{"compound": "KCdB3O6", "space_group": "C2/c", "method": "hybrid DFT (HSE06)", "computed lowest direct bandgap [eV]": 5.63, "computed band gap with SOC [eV]": 5.57}